Calculated properties

aqueous [Sr(C3H2O4)(OH)(H2O)5]⁻ ion, roughly dodecahedral, singlet, ligand bound by 2 carboxyl O; ligand, in any protonation state: malonate by ωB97M-V/SMD//B3LYP-D4 with no outer waters -> Sr–O(carboxyl) Wiberg bond index 0.06, lowest Sr–H2O bond order (Wiberg) 0.04, Sr–H₂O Wiberg bond order (highest value) 0.06